First-principles data

formula, case, method, result
the gas-phase ligand exchange ZrHF3 + AlH3 → ZrH2F2 + AlH2F, -, ωB97X-D3(BJ), length of the first reactant's zirconium–fluorine bond undergoing reaction 1.90 Å; Zr–F Mayer bond order in the first reactant (reacting bond) 0.94; Zr partial charge in the first reactant (Hirshfeld scheme) 0.95 e; r(Al-H) for the reacting bond of reactant 2 1.59 Å; MBO(Al–H) for the reacting bond in the second reactant 0.95; Hirshfeld charge of the aluminum atom in the second reactant 0.49 e
gas-phase complex formed between ZrF4 and HN(CH3)2 before protolysis releases HF and leaves Zr(N(CH3)2)F3, spin multiplicity 1, ωB97X-D3(BJ), zirconium–fluorine distance for the bond that the reaction cleaves 1.93 Å; MBO(Zr–F) for the bond broken during the reaction 0.86; hydrogen–nitrogen distance for the bond that the reaction cleaves 1.02 Å; MBO(H–N) for the bond broken during the reaction 0.95; Zr-N bond distance (bond that forms during the reaction) 2.42 Å; Zr-N MBO (bond formed on reaction) 0.32